An ordered monolayer of the phosphonic acid C18H39O3P (R-PO(OH)2 → RPO3H* + H*, R = octadecyl, H* on a surface anion) on bare monoclinic HfO2(-111) (2.29 molecules per nm², 1 per cell) was studied in r2SCAN+rVV10 on rev-vdW-DF2 geometries (remark: this kind of calculation missed its lab check; such changes were mostly too negative; protons moved, so the layer isn't quite the equation's product), where its ΔΦ (vacuum level shift, no band bending) equals -1.24 eV.
Within BEEF-vdW on rev-vdW-DF2 geometries, an ordered monolayer of the carboxylic acid C9H18O2 (R-COOH → RCOO* + ½ H2, R = octyl) on unmodified copper (111) (molecules packed at 3.64 per nm², 1 to a cell) (remark: this kind of calculation missed its lab check; such changes were mostly too negative) is found to have a work function shift relative to the uncoated surface of -0.81 eV.
An ordered monolayer of the sulfonic acid C18H38O3S (R-SO3H → RSO3* + H*, R = octadecyl, H* on a surface anion) on clean anatase TiO₂(101) surface (molecules packed at 2.58 per nm², 1 to a cell) was studied in r2SCAN+rVV10 on rev-vdW-DF2 geometries (remark: this kind of calculation missed its lab check; such changes were mostly too negative), where its ΔΦ (vacuum level shift, no band bending) equals -0.10 eV.
An ordered monolayer of the phosphonic acid C6H7O3P (R-PO(OH)2 → RPO3H* + H*, R = phenyl, H* on a surface anion) on bare α-Al2O3(0001) (2.56 molecules per nm², 1 per cell) was studied in r2SCAN+rVV10 on rev-vdW-DF2 geometries (remark: this kind of calculation missed its lab check; such changes were mostly too negative; protons moved, so the layer isn't quite the equation's product; includes a rearrangement of the surface), where its ΔΦ (vacuum level shift, no band bending) equals -0.47 eV.
Within optB88-vdW on rev-vdW-DF2 geometries, an ordered monolayer of the thiol C11H24S (R-SH → RS* + ½ H2, R = undecyl) on bare Ru(0001) (4.54 molecules per nm², 2 per cell) (remark: this kind of calculation missed its lab check; such changes were mostly too negative; noisy by about 0.05 eV) is found to have a work function shift relative to the uncoated surface of -2.27 eV.
Within optB88-vdW on rev-vdW-DF2 geometries, an ordered monolayer of the thiol C6H6S (R-SH → RS* + H*, R = phenyl, H* on a surface anion) on bare Cu2O(111) (3.23 molecules per nm², 1 per cell) (remark: this kind of calculation missed its lab check; such changes were mostly too negative; a non-stoichiometric surface may be more stable; includes a rearrangement of the surface) is found to have a ΔΦ (vacuum level shift, no band bending) of -1.24 eV.
Within r2SCAN+rVV10 on rev-vdW-DF2 geometries, an ordered monolayer of the thiol C11H22S (R-SH → RS* + ½ H2, R = undec-10-enyl) on unmodified molybdenum (110) (molecules packed at 4.09 per nm², 2 to a cell) (remark: this kind of calculation missed its lab check; such changes were mostly too negative) is found to have a work function shift relative to the uncoated surface of -1.74 eV.
An ordered monolayer of the silanetriol C4H12O3Si (O-H* + R-Si(OH)3 → O-Si(OH)2R* + H2O, R = butyl) on α-cristobalite SiO2(101) with 4.9 single silanols per nm² (4.9 molecules per nm², 2 per cell) was studied in rev-vdW-DF2 (remark: this kind of calculation missed its lab check; such changes were mostly too negative; the silanes aren't cross-linked), where its ΔΦ (vacuum level shift, no band bending) equals -0.16 eV.
Within BEEF-vdW on rev-vdW-DF2 geometries, an ordered monolayer of the phosphonic acid C8H19O3P (R-PO(OH)2 → RPO3* + H2, R = octyl) on bare TiN(100) (3.74 molecules per nm², 1 per cell) (remark: this kind of calculation missed its lab check; such changes were mostly too negative) is found to have a work function shift relative to the uncoated surface of 0.82 eV.
Within r2SCAN+rVV10 on rev-vdW-DF2 geometries, an ordered monolayer of the carboxylic acid C13H26O2 (R-COOH → RCOO* + H*, R = dodecyl, H* on a surface anion) on pristine m-WO₃(001) (molecules packed at 1.84 per nm², 1 to a cell) (remark: this kind of calculation missed its lab check; such changes were mostly too negative; protons moved, so the layer isn't quite the equation's product) is found to have a ΔΦ (vacuum level shift, no band bending) of -1.30 eV.
An ordered monolayer of the carboxylic acid C11H5F17O2 (R-COOH → RCOO* + ½ H2, R = 1H,1H,2H,2H-perfluorodecyl) on unmodified tungsten (110) (molecules packed at 3.54 per nm², 1 to a cell) was studied in BEEF-vdW on rev-vdW-DF2 geometries (remark: this kind of calculation missed its lab check; such changes were mostly too negative; a carboxylate has bent over, and binds through its carbon too), where its work function shift relative to the uncoated surface equals 0.93 eV.
Within BEEF-vdW on rev-vdW-DF2 geometries, an ordered monolayer of the alkyne C14H26 (Si-H* + R-C≡CH → Si-CH=CHR*, R = dodecyl) on (111) face of Si with one Si–H bond per top-layer atom (molecules packed at 3.91 per nm², 2 to a cell) (remark: this kind of calculation missed its lab check; such changes were mostly too negative) is found to have a ΔΦ (vacuum level shift, no band bending) of -0.97 eV.
An ordered monolayer of the phosphonic acid C8H19O3P (R-PO(OH)2 → RPO3H* + ½ H2, R = octyl) on unmodified silver (111) (molecules packed at 4.63 per nm², 1 to a cell) was studied in BEEF-vdW on rev-vdW-DF2 geometries (remark: this kind of calculation missed its lab check; such changes were mostly too negative), where its work function shift relative to the uncoated surface equals -0.57 eV.
Within rev-vdW-DF2, an ordered monolayer of the sulfonic acid C8H18O3S (R-SO3H → RSO3* + ½ H2, R = octyl) on unmodified cobalt (0001) (molecules packed at 4.76 per nm², 1 to a cell) (remark: this kind of calculation missed its lab check; such changes were mostly too negative) is found to have a work function shift relative to the uncoated surface of -0.82 eV.
An ordered monolayer of the silanetriol C12H28O3Si (O-H* + R-Si(OH)3 → O-Si(OH)2R* + H2O, R = dodecyl) on 4H-SiC(0001), with one OH on each top Si atom (molecules packed at 4.88 per nm², 2 to a cell) was studied in BEEF-vdW on rev-vdW-DF2 geometries (remark: this kind of calculation missed its lab check; on the hexagonally stacked one of this polytype's two terraces; such changes were mostly too negative; the silanes aren't cross-linked), where its ΔΦ (vacuum level shift, no band bending) equals -0.03 eV.